First-principles data

| crystal | symmetry | theory | bulk modulus B<sub>0</sub> [GPa] |
|---|---|---|---|
| lithium tetrabromozincate | P-42m | PBEsol+U+D3(BJ)-ATM | 19 |
| Cd2Pb2AsP2Sb | C2 | PET-OMat-S (machine-learned potential) | 41 |